r²SCAN run on amorphous InGaZnO4 (cooled at 3 K/ps), Ga atom (bonded to 5 O; to 4 O without the defect; 2.63 Å from the defect) at interstitial H (charge -1; as a hydroxyl; nearest metals Ga at 2.6 Å, Ga at 2.6 Å, Zn at 3.1 Å, Zn at 3.1 Å and Zn at 3.2 Å) (remark: not checked against measurements; a learned potential made the glass; metals trap two of the electrons, and in HSE06 such forms are almost never as stable as charge +1; includes a lasting rearrangement of the glass; without the cell's charged background, about 0.2 eV higher per unit of positive charge; with the core hole its sign may differ) finished: initial-state ΔBE(Ga 1s) vs. the Ga mean in the defect-free film = -0.12 eV, initial-state chemical shift of the Ga 1s XPS binding energy from the same atom's defect-free value = 0.03 eV
r²SCAN run on amorphous In-Ga-Zn oxide (In:Ga:Zn = 10:1:1), Ga atom (bonded to 4 O; to 5 O without the defect; 3.80 Å from the defect) at interstitial H (charge +1; as a hydroxyl; nearest metals Zn at 2.4 Å, In at 2.6 Å, Ga at 2.6 Å, In at 2.7 Å and In at 2.8 Å) (remark: not checked against measurements; a learned potential made the glass; without the cell's charged background, about 0.2 eV higher per unit of positive charge; with the core hole its sign may differ) finished: initial-state ΔBE(Ga 1s) vs. the Ga mean in the defect-free film = 0.18 eV, initial-state chemical shift of the Ga 1s XPS binding energy from the same atom's defect-free value = 0.30 eV
r²SCAN run on amorphous Ga2O3, Ga atom (bonded to 5 O; 3.75 Å from the defect) at an O vacancy holding one H (charge +1; as H on metal; the missing O was bonded to 3 Ga; nearest metals Ga at 1.8 Å, Ga at 2.0 Å, Ga at 2.3 Å, Ga at 3.1 Å and Ga at 3.2 Å) (remark: not checked against measurements; a learned potential made the glass; without the cell's charged background, about 0.2 eV higher per unit of positive charge; with the core hole its sign may differ) finished: initial-state ΔBE(Ga 1s) vs. the Ga mean in the defect-free film = -0.35 eV, initial-state chemical shift of the Ga 1s XPS binding energy from the same atom's defect-free value = -0.21 eV